At the HSE06 level, K2HgUI6 in R3 shows a theoretical band gap of 1.91 eV.

At the HSE06 level, BaPtO2 in Cmcm, #63 shows a theoretical band gap of 1.89 eV.

At the HSE06 level, Rb3ScU2Se6 in C2/m, #12 shows a theoretical band gap of 0.90 eV.

At the HSE06 level, KCaPS4 in P2_1/m, #11 shows a theoretical band gap of 3.74 eV.

At the r2SCAN level, Ca2MgRh5B2 in P4/mbm, #127 shows a theoretical band gap of 0.00 eV.

According to HSE06, Cu2AuPSe4 in I-42m, #121 has a theoretical band gap of 0.74 eV.

At the HSE06 level, CaCoP2O7 in P2_1/c, #14 shows a theoretical band gap of 5.02 eV.

According to HSE06, Cs4CuP2 in R-3m has a theoretical band gap of 0.00 eV.

At the HSE06 level, K2ScIO6 in R-3m, #166 shows a theoretical band gap of 3.90 eV.

According to HSE06, RbSnSbTe3 in P2_1/m, #11 has a theoretical band gap of 1.02 eV.

At the HSE06 level, Cs2NaNbF6 in Fm-3m shows a theoretical band gap of 2.29 eV.

At the HSE06 level, Na3SmTm2O6 in C2/m, #12 (remark: 4f levels left out) shows a theoretical band gap of 5.79 eV.